Within RPBE//rev-vdW-DF2, CH₃N* → CH₃* + N* on Ru(101̄5) (remark: not checked against measurements) is found to have a reaction energy E_rxn, non-interacting separate adsorbates of -0.41 eV.
The reaction [C2H3O2]* + HfCp(NMe2)3 → NMe2* + [C2H3O2]Hf(C5H5)(NMe2)2 (HfCp(NMe2)3 = (cyclopentadienyl)tris(dimethylamido)hafnium) at a full inhibitor layer of acetic acid (bound by AcOH + OH* → C2H3O2* + H2O; 3.4 per nm²), less one molecule per cell, on amorphous SiO₂ surface bearing 4.1 OH groups per nm² (1.45 nm² surface unit cell) was studied in r2SCAN+rVV10 (remark: not checked against measurements; one patch of a glass that a learned potential made; the separated products may be too high; the slab has a lower form), where its energy of the separated products relative to the separated reactants equals -0.38 eV.
the reaction MoO(acac)2(OH)* → MoO2(acac)2* + H* on Mo(321) (acac: acetylacetonate) was studied in rev-vdW-DF2 (remark: this method puts whole depositions too far uphill), where its reaction energy E_rxn, non-interacting separate adsorbates equals 0.20 eV.